## K₃GeF₇ [#127]
r2SCAN results
formation energy from the elements: -2.98 eV/atom

## ordered K₀.₅Na₂.₅P [#71]
r2SCAN+rVV10 results
formation energy from the elements: -0.39 eV/atom

## K8Bi2Po [Immm]
r2SCAN+rVV10 results
formation energy from the elements: -0.66 eV/atom

## LiMg₂Ag [#225]
r2SCAN results
formation energy from the elements: -0.19 eV/atom

## NaMnBrCl₂ [#63]
r2SCAN+U results
formation energy from the elements: -1.68 eV/atom

## Sr₂MgGa₂ [#12]
r2SCAN results
formation energy from the elements: -0.39 eV/atom

## LiGdHgPb [#216]
r2SCAN results
formation energy from the elements: -0.51 eV/atom

## Fe₃Ga₂Si₃ [#2]
r2SCAN results
formation energy from the elements: -0.15 eV/atom

## CuInTiSe₃ [#11]
r2SCAN results
formation energy from the elements: -0.81 eV/atom

## Zr₈C₂O [#12]
r2SCAN results
formation energy from the elements: -0.90 eV/atom

## LiAc₄Ti₃O₁₂ [#2]
r2SCAN+U results
formation energy from the elements: -3.56 eV/atom

## Sc₂Ni₆B [#225]
r2SCAN results
formation energy from the elements: -0.49 eV/atom

## FePd₁₅Cu₄ [#123]
r2SCAN results
formation energy from the elements: -0.08 eV/atom

## ZrNb5C6 [C2/m]
r2SCAN results
formation energy from the elements: -0.70 eV/atom

## ordered Cs₀.₅Rb₁.₅AuP [#6]
r2SCAN+rVV10 results
formation energy from the elements: -0.56 eV/atom

## RbV₅Se₈ [#12]
r2SCAN results
formation energy from the elements: -1.07 eV/atom